With r²SCAN+rVV10, we obtain for the reaction O-H* + MoCl5 → O-MoCl4* + HCl on Cu2O(100) with 5.6 bridging OH/nm² (model of native copper oxide) (surface cell area 1.43 nm²) a length of the new Mo-O bond in the product of 1.85 Å. With ωB97M-V//ωB97X-D3(BJ), we obtain for the gas-phase dissociation GeFBr3⁺ → GeBr3 + F⁺ (remark: not checked against measurements) a dissociation energy at 0 K of 11.71 eV.